Relaxed structures from a DFT study of Fe on Al's site in Al2SbAs (P-4m2)

They can include metastable forms and reference structures, such as a clean host or a free molecule. Learned potentials proposed many of the starting structures, and made any amorphous part.

A periodic cell (Al23As12FeSb12, charge -1, net moment 4 μB), relaxed in HSE06:
48
Lattice="-4.1789 -8.3578 -5.9181 4.1789 -8.3578 5.9181 -8.3578 4.1789 5.9181" pbc="T T T"
As -2.094 -10.43 -2.959
As -6.327 -6.276 -2.958
Al -2.055 -12.52 -1.591
Al -6.295 -8.344 -1.608
Al -2.065 -8.332 -1.604
Al -6.298 -4.201 -1.612
Al -2.062 -4.196 -1.607
Sb -0.003 -16.667 0.016
Sb -8.36 -8.365 0.019
Sb -4.181 -8.356 -0.02
Sb -8.371 -4.166 0.005
Sb -4.179 -4.178 -0.03
Sb 0.006 -4.176 0.016
Al -0.002 -10.482 1.55
Al -4.186 -10.448 1.579
Al -8.366 -6.257 1.593
Al -4.176 -6.262 1.569
Al 0.013 -6.267 1.597
Al -8.339 -2.085 1.608
Al -4.163 -2.091 1.573
Al 0.009 -2.055 1.559
Fe -0.002 -14.623 1.691
As -2.09 -10.459 2.94
As -6.259 -6.262 2.944
As 2.071 -10.46 2.952
As -6.268 -10.447 2.961
As -2.088 -6.272 2.95
As 2.088 -6.274 2.98
As -10.392 -2.084 2.965
As -6.238 -2.086 2.956
As -2.079 -2.09 2.95
Al -6.302 -12.543 4.333
Al -2.091 -8.371 4.307
Al 2.121 -8.382 4.329
Al -6.295 -8.345 4.323
Al -6.268 -4.176 4.315
Al -2.085 -4.176 4.312
Al -6.269 0.001 4.326
Sb -8.351 -8.406 5.925
Sb -4.179 -8.363 5.907
Sb 0.002 -8.354 5.903
Sb -8.347 -4.177 5.93
Sb -4.176 -4.18 5.918
Sb 0.009 -4.187 5.909
Al -4.201 -6.277 7.507
Al -0.028 -6.273 7.521
Al -4.188 -2.096 7.526
As -2.117 -6.273 8.874

A periodic cell (Al23As12FeSb12, charge -2, net moment 3 μB), relaxed in HSE06 with forces of up to 0.11 eV/Å left:
48
Lattice="-4.1789 -8.3578 -5.9181 4.1789 -8.3578 5.9181 -8.3578 4.1789 5.9181" pbc="T T T"
As -2.106 -10.421 -2.963
As -6.272 -6.266 -2.98
Al -2.033 -12.504 -1.593
Al -6.292 -8.309 -1.62
Al -2.058 -8.308 -1.621
Al -6.309 -4.222 -1.617
Al -2.062 -4.23 -1.623
Sb -0.004 -16.637 0.025
Sb -0.002 -12.616 0.019
Sb -4.158 -12.547 -0.006
Sb -8.355 -8.364 0.024
Sb -4.175 -8.358 -0.021
Sb 0.007 -8.363 0.019
Sb -8.376 -4.153 0.008
Sb -4.178 -4.172 -0.033
Sb 0.002 -4.177 0.02
Al -0.005 -10.505 1.534
Al 0.007 -2.034 1.534
Fe -0.01 -14.623 1.649
Al -4.187 -10.446 1.584
Al -4.174 -6.258 1.564
Al 0.02 -6.269 1.596
Al -8.374 -6.247 1.594
Al -8.379 -2.087 1.643
Al -4.158 -2.09 1.576
As -2.088 -10.459 2.948
As 2.065 -10.478 2.946
As -6.257 -6.257 2.941
As -10.456 -2.09 2.938
As -6.267 -10.451 2.971
As -2.086 -6.269 2.956
As 2.086 -6.278 2.99
As -6.24 -2.085 2.955
As -2.073 -2.078 2.954
Al -6.322 -12.564 4.341
Al -2.09 -8.373 4.319
Al 2.144 -8.403 4.33
Al -6.319 -8.338 4.334
Al -6.269 -4.174 4.319
Al -2.076 -4.166 4.317
Al -6.268 0 4.331
Sb -4.188 -8.374 5.91
Sb 0.016 -8.35 5.904
Sb -4.174 -4.179 5.923
Al -4.202 -6.287 7.511
Al 0.011 -6.275 7.545
Al -4.189 -2.092 7.538
As -2.106 -6.284 8.863

A periodic cell (Al23As12FeSb12, charge +1, net moment 2 μB), relaxed in HSE06:
48
Lattice="-4.1789 -8.3578 -5.9181 4.1789 -8.3578 5.9181 -8.3578 4.1789 5.9181" pbc="T T T"
Fe -4.18 -6.262 -4.094
As -6.376 -6.278 -3.006
Al -2.102 -12.568 -1.567
Al -6.288 -8.372 -1.621
Al -2.087 -8.365 -1.619
Al -6.285 -4.188 -1.634
Al -2.09 -4.172 -1.607
Sb 0.016 -16.654 0.044
Sb 0.022 -12.593 0.036
Sb -4.184 -8.348 -0.047
Sb -8.347 -4.185 -0.002
Sb -4.189 -4.196 -0.04
Al -4.159 -2.104 1.549
Al -0.013 -10.459 1.642
Al -4.189 -10.433 1.554
Al -8.346 -6.275 1.583
Al -4.186 -6.276 1.561
Al 0 -6.267 1.605
Al -8.264 -2.088 1.563
Al 0.019 -2.075 1.649
As -6.262 -10.44 2.944
As -2.119 -10.447 2.947
As -2.097 -6.269 2.936
As -10.332 -2.088 2.923
As -2.09 -2.1 2.946
As 2.084 -10.429 2.976
As -10.416 -6.292 2.981
As -6.263 -6.278 2.955
As -6.215 -2.087 2.955
Al -6.257 -12.506 4.324
Al -6.25 -8.373 4.325
Al -2.093 -8.353 4.302
Al 2.077 -8.333 4.348
Al -6.25 -4.182 4.301
Al -2.102 -4.186 4.305
Al -6.261 0.002 4.318
Sb -0.019 -8.353 5.915
Sb -4.16 -8.349 5.912
Sb -8.347 -4.195 5.896
Sb -4.179 -4.185 5.919
Sb -0.025 -4.181 5.916
Sb -8.354 0.026 5.908
Sb -4.18 0.002 5.913
Al -4.208 -6.266 7.506
Al -0.107 -6.266 7.499
Al -4.173 -2.091 7.495
As -2.15 -6.253 8.899
As -6.258 -2.088 8.874

A periodic cell (Al23As12FeSb12, charge +1, net moment 4 μB), relaxed in HSE06:
48
Lattice="-4.1789 -8.3578 -5.9181 4.1789 -8.3578 5.9181 -8.3578 4.1789 5.9181" pbc="T T T"
As -6.318 -6.267 -2.977
Al -2.129 -12.559 -1.614
Al -6.285 -8.347 -1.599
Al -2.086 -8.348 -1.582
Al -6.287 -4.197 -1.592
Al -2.089 -4.186 -1.58
Sb -8.361 -8.354 0.005
Sb -4.185 -8.353 -0.022
Sb -8.36 -4.177 0.017
Sb -4.184 -4.183 -0.015
Al -4.174 -10.443 1.553
Al -8.349 -6.273 1.588
Al -4.18 -6.272 1.568
Al -0.012 -6.27 1.607
Al -8.325 -2.087 1.597
Al -4.18 -2.096 1.57
Fe 0.003 -14.621 1.737
Al -0.006 -10.514 1.675
Al 0.008 -2.021 1.668
As -6.256 -10.447 2.924
As -2.099 -6.272 2.948
As -2.114 -10.462 2.967
As -10.424 -6.256 2.977
As -6.263 -6.275 2.95
As -10.398 -2.087 2.96
As -6.25 -2.092 2.966
As -2.102 -2.079 2.956
Al -6.225 -12.513 4.294
Al -6.219 -8.377 4.287
Al -2.095 -8.357 4.314
Al 2.046 -8.34 4.308
Al -6.249 -4.189 4.31
Al -2.095 -4.18 4.309
Al -6.253 0.005 4.314
Sb -8.354 -12.428 5.876
Sb -8.349 -8.454 5.87
Sb -4.175 -8.36 5.924
Sb -0.014 -8.358 5.916
Sb -8.345 -4.237 5.912
Sb -4.176 -4.18 5.914
Sb -0.013 -4.183 5.905
Sb -8.348 0.049 5.915
Al -4.185 -6.262 7.5
Al -0.038 -6.266 7.499
Al -4.18 -2.09 7.494
As -6.254 -6.28 8.895
As -2.109 -6.261 8.88
As -6.273 -2.095 8.855

A periodic cell (Al23As12FeSb12, net moment 3 μB), relaxed in HSE06:
48
Lattice="-4.1789 -8.3578 -5.9181 4.1789 -8.3578 5.9181 -8.3578 4.1789 5.9181" pbc="T T T"
As -6.334 -6.268 -2.959
Al -2.097 -12.551 -1.616
Al -6.292 -8.34 -1.597
Al -2.075 -8.339 -1.592
Al -6.297 -4.199 -1.595
Al -2.078 -4.188 -1.585
Sb -4.181 -8.353 -0.016
Sb -8.368 -4.167 0.015
Sb -4.187 -4.182 -0.012
Sb 0.009 -4.132 0.013
Al -0.001 -10.526 1.617
Al -4.171 -10.448 1.564
Al -8.361 -6.264 1.589
Al -4.183 -6.269 1.58
Al -0.004 -6.269 1.589
Al -8.326 -2.083 1.606
Al -4.167 -2.091 1.577
Al 0.007 -2.01 1.619
Fe 0.002 -14.624 1.755
As -6.258 -10.451 2.928
As -2.092 -6.272 2.946
As -2.097 -10.465 2.957
As 2.093 -10.463 2.966
As -10.436 -6.253 2.972
As -6.271 -6.27 2.952
As -10.38 -2.082 2.973
As -6.24 -2.087 2.962
As -2.088 -2.076 2.959
Al -6.258 -12.524 4.302
Al -6.25 -8.373 4.294
Al -2.089 -8.364 4.307
Al 2.075 -8.354 4.308
Al -6.26 -4.182 4.312
Al -2.087 -4.177 4.304
Al -6.264 0.005 4.318
Sb -8.357 -12.42 5.889
Sb -8.348 -8.471 5.882
Sb -4.173 -8.364 5.911
Sb -0.008 -8.353 5.913
Sb -8.347 -4.226 5.925
Sb -4.173 -4.182 5.909
Sb -0.002 -4.187 5.904
Sb -4.187 -0.001 5.93
Al -4.194 -6.272 7.497
Al -0.038 -6.266 7.516
Al -4.182 -2.095 7.499
As -2.123 -6.267 8.877
As -6.275 -2.097 8.859

A periodic cell (Al23As12FeSb12, net moment 3 μB), relaxed in DD-RSH-CAM with forces of up to 0.13 eV/Å left:
48
Lattice="-4.1789 -8.3578 -5.9181 4.1789 -8.3578 5.9181 -8.3578 4.1789 5.9181" pbc="T T T"
As -6.341 -6.268 -2.947
Al -2.107 -12.537 -1.613
Al -6.292 -8.351 -1.595
Al -2.073 -8.351 -1.586
Al -6.294 -4.187 -1.595
Al -2.074 -4.184 -1.584
Sb -4.184 -8.358 -0.012
Sb -8.363 -4.17 0.014
Sb -4.185 -4.18 -0.014
Al -0.003 -10.484 1.615
Al -4.18 -10.446 1.578
Al -8.359 -6.267 1.589
Al -4.18 -6.268 1.577
Al 0 -6.268 1.599
Al -8.323 -2.085 1.601
Al -4.169 -2.092 1.578
Al 0.003 -2.05 1.613
Fe 0.001 -14.624 1.688
As -6.265 -10.448 2.945
As -6.266 -6.266 2.947
As -2.099 -10.455 2.96
As 2.091 -10.46 2.965
As -10.438 -6.256 2.965
As -2.093 -6.269 2.951
As -10.374 -2.088 2.982
As -6.24 -2.091 2.962
As -2.091 -2.084 2.96
Al -6.248 -12.536 4.299
Al -6.245 -8.358 4.297
Al -2.09 -8.359 4.309
Al 2.072 -8.361 4.308
Al -6.262 -4.182 4.312
Al -2.092 -4.178 4.31
Al -6.262 0 4.316
Sb -8.352 -8.38 5.866
Sb -4.17 -8.361 5.915
Sb -0.009 -8.355 5.914
Sb -8.343 -4.203 5.929
Sb -4.177 -4.179 5.913
Sb -0.008 -4.183 5.913
Sb -8.343 0.023 5.931
Sb -4.188 -0.006 5.931
Al -4.194 -6.269 7.5
Al -0.04 -6.268 7.512
Al -4.182 -2.094 7.508
As -2.119 -6.274 8.874
As -6.268 -2.093 8.873
Sb -4.173 -4.152 11.787

A periodic cell (Al23As12FeSb12, charge -1, net moment 4 μB), relaxed in DD-RSH-CAM with forces of up to 0.17 eV/Å left:
48
Lattice="-4.1789 -8.3578 -5.9181 4.1789 -8.3578 5.9181 -8.3578 4.1789 5.9181" pbc="T T T"
As -2.098 -10.426 -2.965
As -6.365 -6.271 -2.93
Al -2.063 -12.514 -1.603
Al -6.302 -8.35 -1.599
Al -2.055 -8.342 -1.592
Al -6.308 -4.19 -1.6
Al -2.056 -4.191 -1.599
Sb -4.181 -8.358 -0.019
Sb -8.378 -4.164 0.011
Sb -4.178 -4.176 -0.03
Sb 0.011 -4.186 0.018
Al -0.003 -10.467 1.55
Al -4.186 -10.449 1.579
Al -8.366 -6.256 1.595
Al -4.176 -6.262 1.568
Al 0.012 -6.268 1.602
Al -8.324 -2.082 1.609
Al -4.16 -2.09 1.573
Al 0.006 -2.069 1.556
Fe -0.002 -14.623 1.699
As -2.09 -10.457 2.941
As 2.069 -10.463 2.949
As -6.257 -6.258 2.94
As -6.266 -10.446 2.959
As -2.09 -6.272 2.951
As 2.088 -6.274 2.98
As -10.355 -2.089 2.993
As -6.229 -2.087 2.959
As -2.078 -2.09 2.951
Al -6.296 -12.549 4.321
Al -2.091 -8.37 4.306
Al 2.115 -8.385 4.321
Al -6.289 -8.34 4.314
Al -6.265 -4.177 4.315
Al -2.087 -4.177 4.311
Al -6.268 0 4.325
Sb -8.356 -8.363 5.897
Sb -4.178 -8.363 5.904
Sb 0.001 -8.355 5.901
Sb -8.338 -4.169 5.935
Sb -4.176 -4.18 5.918
Sb 0.007 -4.187 5.907
Sb -4.187 -0.008 5.943
Al -4.205 -6.278 7.505
Al -0.041 -6.273 7.516
Al -4.188 -2.098 7.528
As -2.122 -6.279 8.87
Sb -4.177 -4.172 11.824

A periodic cell (Al23As12FeSb12, charge -2, net moment 3 μB), relaxed in DD-RSH-CAM:
48
Lattice="-4.1789 -8.3578 -5.9181 4.1789 -8.3578 5.9181 -8.3578 4.1789 5.9181" pbc="T T T"
As -2.105 -10.425 -2.97
As -6.367 -6.27 -2.922
Al -2.061 -12.513 -1.613
Al -6.3 -8.343 -1.593
Al -2.056 -8.34 -1.596
Al -6.306 -4.191 -1.596
Al -2.054 -4.194 -1.597
Sb -4.164 -12.542 -0.011
Sb -4.174 -8.353 -0.019
Sb 0.015 -8.363 0.023
Sb -8.381 -4.155 0.014
Sb -4.174 -4.174 -0.031
Sb 0.013 -4.173 0.026
Al -0.003 -10.488 1.549
Al -4.181 -10.446 1.584
Al -8.366 -6.254 1.6
Al -4.173 -6.258 1.573
Al 0.009 -6.268 1.6
Al -8.335 -2.082 1.62
Al -4.158 -2.09 1.578
Al 0.003 -2.049 1.553
Fe -0.01 -14.623 1.688
As -2.085 -10.459 2.946
As 2.066 -10.472 2.944
As -6.253 -6.258 2.941
As -6.261 -10.451 2.962
As -2.089 -6.27 2.956
As 2.082 -6.276 2.975
As -10.366 -2.086 2.998
As -6.229 -2.088 2.957
As -2.077 -2.081 2.955
Al -6.296 -12.555 4.316
Al -2.092 -8.37 4.31
Al 2.118 -8.391 4.307
Al -6.294 -8.342 4.306
Al -6.266 -4.178 4.314
Al -2.083 -4.172 4.313
Al -6.268 0.001 4.319
Sb -8.359 -8.377 5.886
Sb -4.188 -8.368 5.906
Sb 0.012 -8.36 5.896
Sb -4.174 -4.179 5.923
Sb -4.191 -0.012 5.949
Al -4.202 -6.281 7.508
Al -0.03 -6.278 7.51
Al -4.186 -2.096 7.539
As -2.111 -6.279 8.862
Sb -4.185 -4.159 11.811

A periodic cell (Al23As12FeSb12, charge +1, net moment 2 μB), relaxed in DD-RSH-CAM with forces of up to 0.11 eV/Å left:
48
Lattice="-4.1789 -8.3578 -5.9181 4.1789 -8.3578 5.9181 -8.3578 4.1789 5.9181" pbc="T T T"
Fe -4.187 -6.272 -4.134
As -6.393 -6.266 -2.93
Al -2.112 -12.555 -1.605
Al -2.086 -8.355 -1.602
Al -6.318 -8.342 -1.6
Al -6.326 -4.199 -1.593
Al -2.084 -4.172 -1.585
Sb -4.191 -8.351 -0.029
Sb -8.381 -4.166 0.023
Sb -4.198 -4.182 -0.038
Al -0.023 -10.5 1.631
Al -4.191 -10.441 1.567
Al -8.34 -6.262 1.584
Al -4.158 -6.26 1.554
Al 0.011 -6.258 1.605
Al -8.306 -2.084 1.587
Al -4.154 -2.099 1.557
Al 0.023 -2.034 1.645
As -6.27 -10.449 2.941
As -6.235 -6.265 2.928
As -2.082 -6.271 2.942
As -2.121 -10.464 2.954
As 2.074 -10.457 2.957
As -10.414 -6.264 2.978
As 2.087 -6.276 2.958
As -10.301 -2.079 3.011
As -6.215 -2.085 2.955
As -2.082 -2.075 2.962
Al -6.251 -12.541 4.299
Al -6.246 -8.354 4.282
Al -2.093 -8.365 4.301
Al 2.07 -8.361 4.315
Al -6.252 -4.185 4.282
Al -2.091 -4.18 4.293
Al -6.256 0.003 4.311
Sb -8.342 -12.512 5.876
Sb -8.33 -8.388 5.877
Sb -4.172 -8.358 5.911
Sb -0.009 -8.355 5.911
Sb -8.332 -4.201 5.918
Sb -4.173 -4.179 5.92
Sb -0.009 -4.191 5.927
Sb -8.343 0.047 5.92
Sb -4.194 -0.008 5.945
Al -4.212 -6.276 7.499
Al -0.067 -6.283 7.512
Al -4.183 -2.096 7.516
As -2.134 -6.273 8.865

A periodic cell (Al23As12FeSb12, charge +1, net moment 4 μB), relaxed in DD-RSH-CAM:
48
Lattice="-4.1789 -8.3578 -5.9181 4.1789 -8.3578 5.9181 -8.3578 4.1789 5.9181" pbc="T T T"
As -6.366 -6.265 -2.947
Al -2.14 -12.553 -1.629
Al -6.301 -8.338 -1.586
Al -2.078 -8.339 -1.575
Al -6.306 -4.201 -1.58
Al -2.085 -4.188 -1.572
Sb -8.369 -8.357 0.021
Sb -4.186 -8.349 -0.023
Sb -8.372 -4.167 0.031
Sb -4.189 -4.18 -0.019
Al -4.172 -10.442 1.552
Al -8.351 -6.269 1.592
Al -4.172 -6.266 1.567
Al -0.01 -6.268 1.616
Al -8.314 -2.082 1.611
Al -4.171 -2.096 1.573
Fe 0.002 -14.624 1.748
Al -0.01 -10.525 1.683
Al 0.005 -2.013 1.682
As -6.256 -10.45 2.916
As -6.256 -6.268 2.94
As -2.117 -10.467 2.971
As -2.097 -6.274 2.953
As -10.425 -6.244 2.976
As -10.353 -2.082 2.989
As -6.236 -2.089 2.966
As -2.102 -2.073 2.968
Al -6.213 -12.522 4.278
Al -6.207 -8.372 4.27
Al -2.094 -8.363 4.315
Al 2.035 -8.356 4.295
Al -6.242 -4.187 4.304
Al -2.089 -4.178 4.31
Al -6.245 0.007 4.312
Sb -8.349 -8.401 5.816
Sb -4.175 -8.365 5.922
Sb -0.014 -8.359 5.914
Sb -8.335 -4.241 5.914
Sb -4.174 -4.18 5.912
Sb -0.01 -4.189 5.909
Sb -8.34 0.057 5.914
Al -4.193 -6.265 7.494
Al -0.047 -6.272 7.505
Al -4.182 -2.095 7.498
As -6.258 -6.293 8.889
As -2.122 -6.268 8.869
As -6.273 -2.101 8.856
Sb -4.174 -4.127 11.742

A periodic cell (Al23As12FeSb12, net moment 3 μB), relaxed in DD-RSH-CAM:
48
Lattice="-4.1789 -8.3578 -5.9181 4.1789 -8.3578 5.9181 -8.3578 4.1789 5.9181" pbc="T T T"
As -6.374 -6.268 -2.928
Al -2.108 -12.544 -1.628
Al -6.303 -8.345 -1.585
Al -2.066 -8.345 -1.581
Al -6.308 -4.192 -1.583
Al -2.07 -4.184 -1.574
Sb -4.182 -8.355 -0.017
Sb -8.374 -4.163 0.022
Sb -4.187 -4.179 -0.013
Al -0.003 -10.51 1.622
Al -4.17 -10.45 1.564
Al -8.361 -6.262 1.59
Al -4.182 -6.268 1.576
Al -0.006 -6.269 1.598
Al -8.313 -2.08 1.61
Al -4.164 -2.089 1.576
Al 0.004 -2.026 1.623
Fe 0.002 -14.623 1.765
As -6.255 -10.451 2.926
As -6.267 -6.264 2.945
As -2.095 -6.272 2.947
As -2.099 -10.465 2.96
As 2.092 -10.469 2.964
As -10.437 -6.247 2.967
As -10.341 -2.083 3.005
As -6.23 -2.088 2.964
As -2.09 -2.076 2.963
Al -6.249 -12.531 4.289
Al -6.24 -8.365 4.282
Al -2.089 -8.363 4.305
Al 2.065 -8.361 4.298
Al -6.255 -4.182 4.309
Al -2.088 -4.178 4.304
Al -6.26 0.004 4.316
Sb -8.355 -12.476 5.849
Sb -8.35 -8.414 5.842
Sb -4.17 -8.366 5.909
Sb -0.01 -8.352 5.912
Sb -8.336 -4.22 5.926
Sb -4.173 -4.182 5.909
Sb -0.005 -4.188 5.903
Sb -8.339 0.039 5.932
Sb -4.194 -0.004 5.939
Al -4.198 -6.274 7.493
Al -0.05 -6.267 7.516
Al -4.181 -2.098 7.503
As -2.13 -6.274 8.871
As -6.275 -2.098 8.858
